First-principles data

MoCo$_{2}$Ni [I4/mmm], neutral missing nickel atom, 32-atom host supercell, chemical potentials taken from the elemental phases / PBEsol (remark: doubtful: the cells may differ in a second way, such as a distortion that only some of them made, so their differences needn't come from the stated change) / E$_{form}$ 1.92 eV
Pt4NiCuAl9 [P1], neutral Al vacancy (site 5 of 9), 45-atom cell, from the pure elements / r2SCAN / E$_{form}$ 2.54 eV
V$_{3}$O$_{7}$ [Pmmn], neutral missing oxygen atom (site 1 of 3), 40-site supercell, μ_O at the O-rich limit / HSE06+D3(BJ) (remark: doubtful: it includes the strain energy of another functional's geometry) / E$_{form}$ 2.84 eV
Ti$_{2}$Sn$_{2}$SSe$_{7}$ [P1], neutral missing selenium atom (site 2 of 5), 36-site supercell / mBEEF / near-Fermi-level density of states (DOS, window half-width ≈ 0.4 eV) 0.214 states/eV per atom
Sr2CaAg3 [P-3m1], (10-10) surface, 9.3 Å film / HSE06 (remark: doubtful: it includes the strain energy of another functional's geometry) / specific surface energy 0.56 J/m^2
Pt4Ni3Ga [I4/mmm], (100) surface, 9.6 Å film / HSE12s (remark: doubtful: the cells may be in different spin or electronic states, so their differences needn't come from the stated change) / magnetic moment per atom 0.60 Bohr magnetons per atom
Ta6W5Mo [Immm] / PET-OMAD-S (machine-learned potential) / lowest zone-center optical phonon frequency (negative if imaginary) 101.1 cm-1
MgSc$_{2}$Sn [P4/mmm], antimony atom occupying a tin lattice site, 1 out of 8 / r2SCAN / near-Fermi-level density of states (DOS, window half-width ≈ 0.4 eV) 0.925 states/eV per atom
L12 AuCu3 [Pm-3m] / MS1 / near-Fermi-level density of states (DOS, window half-width ≈ 0.4 eV) 0.292 states/eV per atom
RuRh$_{2}$Pt [I$\bar{4}$m2] / r²SCAN+SOC / near-Fermi-level density of states (DOS, window half-width ≈ 0.2 eV) 1.161 states/eV per atom / mean Fermi velocity ⟨v$_{F}$⟩ 4.340 10⁵ m/s
rock-salt HfN [Fm-3m] / PBEsol+SOC / near-Fermi-level density of states (DOS, window half-width ≈ 0.4 eV) 0.307 states/eV per atom
Mg$_{3}$Cd$_{3}$Zn$_{2}$O$_{8}$ [Amm2], neutral magnesium on the cadmium site (site 2 of 2), 32-atom host supercell, chemical potentials taken from the elemental phases / PBEsol / E$_{form}$ -3.20 eV